compound & space group & functional & result \\
\hline
monoclinic Nd2B5 & No. 15 & r2SCAN & average Bader charge of Nd 1.41 e; average Bader charge of B -0.56 e \\
rhombohedral In4BiNaS8 & No. 160 & r2SCAN+rVV10 & average Bader charge of Na 0.84 e; average Bader charge of Bi 1.39 e; average Bader charge of In 1.44 e; average Bader charge of S -1.00 e \\
trigonal PuRbCl6 & No. 163 & r2SCAN+U & average Bader charge of Rb 0.91 e; average Bader charge of Pu 2.31 e; average Bader charge of Cl -0.54 e \\
triclinic C24H34N2O2Si2 & No. 2 & r2SCAN+rVV10 & average Bader charge of N -1.30 e; average Bader charge of H 0.02 e; average Bader charge of Si 3.02 e; average Bader charge of C -0.06 e; average Bader charge of O -1.40 e \\
tetragonal Bi3Pd4SrBa2 & No. 115 & r2SCAN+rVV10 & average Bader charge of Ba 1.26 e; average Bader charge of Sr 1.28 e; average Bader charge of Pd -0.74 e; average Bader charge of Bi -0.29 e \\
trigonal FeSrIO6 & No. 149 & r2SCAN & average Bader charge of Sr 1.72 e; average Bader charge of Fe 1.88 e; average Bader charge of I 3.64 e; average Bader charge of O -1.21 e \\
orthorhombic Rh3YO6 & No. 65 & r2SCAN & average Bader charge of Y 2.25 e; average Bader charge of Rh 1.35 e; average Bader charge of O -1.05 e \\
monoclinic NbNpBa2O6 & No. 12 & r2SCAN+U & average Bader charge of Ba 1.57 e; average Bader charge of Np 2.15 e; average Bader charge of Nb 2.81 e; average Bader charge of O -1.35 e \\
triclinic CoRbAsF6 & No. 1 & r2SCAN+U & average Bader charge of Rb 0.93 e; average Bader charge of Co 1.51 e; average Bader charge of As 2.06 e; average Bader charge of F -0.75 e \\
tetragonal ordered Ga0.5Al0.5Se & No. 140 & r2SCAN & average Bader charge of Ga 0.57 e; average Bader charge of Al 2.22 e; average Bader charge of Se -1.40 e \\
monoclinic MnNiO2F2 & No. 13 & r2SCAN+U & average Bader charge of Ni 1.48 e; average Bader charge of Mn 2.05 e; average Bader charge of O -1.03 e; average Bader charge of F -0.74 e \\
orthorhombic Ga5Rh3Y2 & No. 72 & r2SCAN & average Bader charge of Y 1.74 e; average Bader charge of Rh -1.11 e; average Bader charge of Ga -0.03 e \\